DFT results

When the reaction SiH2(g) → SiH2* (addition to dangling bonds; the Si atom bridges the two sites) at the two atoms of one dimer (bare Si and bare Si) on bare Si(001)-2×1 surface (2.36 nm² cell) is calculated with r2SCAN+rVV10 (remark: a structure isn't fully relaxed), the ZPE contribution to the overall reaction energy, from the separated reactants to the product is 0.16 eV.